With r2SCAN+DMFT at 600 K with a fixed double counting, paramagnetic, with an assumed rate for phonons, we obtain for AlCo₄Mn₃ [I4/mmm] an electrical resistivity ρ of the paramagnetic phase at 600 K from DMFT of 148 μΩ·cm and a Seebeck coefficient S of the paramagnetic phase at T = 600 K from DMFT of 16 μV K⁻¹.
With r2SCAN+DMFT at 600 K with J = 1.1 eV and a fixed double counting, paramagnetic, with an assumed rate for phonons, we obtain for Fe3Rh [P4/mmm] (j: 1.1, double counting: fixed, bands: r2scan, kelvin: 600) an electrical resistivity ρ of the paramagnetic phase at 600 K from DMFT of 94 μΩ·cm and a Seebeck coefficient S of the paramagnetic phase at T = 600 K from DMFT of 1 μV K⁻¹.
With r2SCAN+DMFT at 600 K, paramagnetic, with an assumed rate for phonons, we obtain for InMnCu₂ [Fm-3m] (double counting: following, bands: r2scan, kelvin: 600) an electrical resistivity ρ of the paramagnetic phase at 600 K from DMFT of 62.8 μΩ·cm and a Seebeck coefficient S of the paramagnetic phase at T = 600 K from DMFT of 19 μV K⁻¹.
Calculations on Al₂CoMn [I4/mmm] (j: 0.88, double counting: fixed, bands: r2scan, kelvin: 600) with r2SCAN+DMFT at 600 K with J = 0.88 eV and a fixed double counting, paramagnetic, with an assumed rate for phonons yield an electrical resistivity ρ of the paramagnetic phase at 600 K from DMFT of 117 μΩ·cm and a Seebeck coefficient S of the paramagnetic phase at T = 600 K from DMFT of -8 μV K⁻¹.
Calculations on Sn₄Mn₆YGe₂ [P6/mmm] with r2SCAN+DMFT at 600 K with a fixed double counting, paramagnetic, with an assumed rate for phonons yield an electrical resistivity ρ of the paramagnetic phase at 600 K from DMFT of 233 μΩ·cm and a Seebeck coefficient S of the paramagnetic phase at T = 600 K from DMFT of -5 μV K⁻¹.
Calculations on Co₃Fe₂Ge [P-3m1] (j: 0.3, double counting: fixed, bands: r2scan, kelvin: 600) with r2SCAN+DMFT at 600 K with J = 0.3 eV and a fixed double counting, paramagnetic, with an assumed rate for phonons yield an electrical resistivity ρ of the paramagnetic phase at 600 K from DMFT of 78 μΩ·cm.
With r2SCAN+DMFT at 600 K with a fixed double counting, paramagnetic, with an assumed rate for phonons, we obtain for MnHf [Fd-3m] an electrical resistivity ρ of the paramagnetic phase at 600 K from DMFT of 122 μΩ·cm.
With r2SCAN+DMFT at 600 K with U = 6 eV, J = 0.45 eV and a fixed double counting, paramagnetic, with an assumed rate for phonons, we obtain for La3Mn4Sn4 [Immm] (u: 6.0, j: 0.45, double counting: fixed, bands: r2scan, kelvin: 600) an electrical resistivity ρ of the paramagnetic phase at 600 K from DMFT of 284 μΩ·cm and a Seebeck coefficient S of the paramagnetic phase at T = 600 K from DMFT of -13.3 μV K⁻¹.
Calculations on FeMn₃Si₄ [R3] with r2SCAN+DMFT at 600 K with a fixed double counting, paramagnetic, with an assumed rate for phonons yield an electrical resistivity ρ of the paramagnetic phase at 600 K from DMFT of 186 μΩ·cm.
With r2SCAN+DMFT at 600 K with J = 1.1 eV and a fixed double counting, paramagnetic, with an assumed rate for phonons, we obtain for Co₂Fe₁₅Nd₂ [R-3m] (j: 1.1, double counting: fixed, bands: r2scan, kelvin: 600) an electrical resistivity ρ of the paramagnetic phase at 600 K from DMFT of 122 μΩ·cm and a Seebeck coefficient S of the paramagnetic phase at T = 600 K from DMFT of -5 μV K⁻¹.